According to DFT (r2SCAN), Co2PtNi (P4/mmm) has an average DOS within approximately ±0.2 eV of the Fermi level of 0.791 states/eV per atom, an average electron speed at the Fermi level of 3.859 10⁵ m/s, a spin polarization near E_F of -63.26 % and a largest local magnetic moment (spin contribution) of 2.135 μ_B.
According to PBEsol+SOC, Ba2PtNiSb2 (P-6m2) has an average DOS within approximately ±0.2 eV of the Fermi level of 0.925 states/eV per atom, a largest local magnetic moment (spin contribution) of 0.181 μ_B and a magnitude of the largest atomic orbital magnetic moment of 0.026 μ_B.
At the HSE06+BSE level, SbGaCl6 (R-3) shows an E_b^exc of the direct-exciton ground state of 0.456 eV, a lowest optically allowed excitonic transition energy of 2.713 eV and a real part of the complex refractive index at 589 nm with excitonic effects of 2.539.
According to MACE-MPA-0+D3(BJ) (machine-learned potential), CaTiSiGeO7 (P1) has a Voigt–Reuss–Hill shear modulus of 62.57 GPa, an aggregate Young's modulus Y (VRH) of 163.3 GPa, a Hill-averaged Poisson ratio of 0.305, a longitudinal wave speed c_L in a polycrystal of 7.717 km/s, a transverse wave speed c_T in a polycrystalline solid of 4.085 km/s and a Θ_D (elastic) of 592.1 K.
At the DFT-PBEsol level, IrPtCo6Si4 (Pm) (biaxial ε_∥ = +0.5%, (001) plane) shows a mean atomic volume of 11.3 Å³/atom.
At the DFT (r2SCAN) level, Sc6Bi2SbSe3 (C2/m) shows an average DOS within approximately ±0.4 eV of the Fermi level of 0.496 states/eV per atom.
According to hybrid DFT (HSE06), Ta2TiSiC4 (P3m1) has a mean atomic volume of 12.8 Å³/atom.
At the GLLB-SC level, C9H8BrNO (P-1) (at 8 GPa) shows a computed smallest valence-to-conduction band gap at the same k-point of 4.110 eV.